r²SCAN+U gives Fe4Cr2O9 (No. 9) a formation energy of -1.92 eV/atom. hybrid DFT (HSE06) predicts that Cs5TaS4Cl2 (No. 59) has a formation energy of -1.60 eV/atom. DFT (LDA) predicts that RbCd2Bi2 (No. 62) has a formation energy of -0.17 eV/atom. r²SCAN+rVV10 gives TlGa4AsP4 (No. 1) a formation energy of -0.36 eV/atom. DFT (r2SCAN) predicts that Cr2F5 (No. 2) has a formation energy of -2.93 eV/atom. DFT (r2SCAN) gives Nd2CuO4 (Cmce) a formation energy of -2.78 eV/atom. r²SCAN+rVV10 gives CsHg2TlAs2 (No. 164) a formation energy of -0.22 eV/atom. r²SCAN+U predicts that pyrochlore Lu2Mn2O7 has a formation energy of -2.89 eV/atom. DFT (r2SCAN) gives PdSO4 (No. 15) a formation energy of -1.06 eV/atom. DFT-PBE gives ScGa(BO3)2 (No. 148) a formation energy of -2.55 eV/atom. DFT-PBE predicts that Eu2Si4N7 (No. 216) has a formation energy of -1.02 eV/atom. DFT (r2SCAN) predicts that BaLaRh4Si4 (Cmmm) has a formation energy of -0.98 eV/atom. As measured, Ta3Si (P42/n) has a formation enthalpy of -36.9 kcal/mol (298 K). DFT (r2SCAN) gives A15 Ta3Si (No. 223) a formation energy of -0.30 eV/atom. DFT (r2SCAN) gives NbRhGe (F-43m) a formation energy of -0.66 eV/atom. r²SCAN+rVV10 gives Cs3ZnICl4 (No. 140) a formation energy of -1.96 eV/atom. r²SCAN+rVV10 gives ordered Mg0.5Zn0.5S (No. 166) a formation energy of -1.18 eV/atom.